Simulation summary

Crystal & Space group & Case & Theory & Remark & Isotropic ²⁷Al hyperfine coupling a [MHz] & Axial ²⁷Al hyperfine coupling b (A∥ = a + 2b) [MHz] \\
\hline
α-Al2O3 & R-3c & C on O's site next to Y on Al's site, charge 0, spin 1, about C1 symmetry, nucleus: Al with 5 O at 1.86 to 1.99 Å and 1 C at 1.96 Å, 1.96 Å from the atom with the most spin & PBEsol on HSE06 geometries & the isotropic part lacks core polarization & 17.7 & 4.41 \\